Task: estimate the HSE12 result for Al2In2AsSb3 [C2] (remark: doubtful: it includes the strain energy of another functional's geometry).
Answer: ΔH<sub>mix</sub> relative to In<sub>4</sub>AsSb<sub>3</sub> (I-42m) and Al<sub>4</sub>AsSb<sub>3</sub> (I-42m) 0.310 meV per atom